## orthorhombic BaPd (010)/B2 TiRe (110) stack
r2SCAN+rVV10 results
W_sep: 1.88 J/m²
shortest interatomic distance across the interface: 2.53 angstrom
CPD: -2.63 eV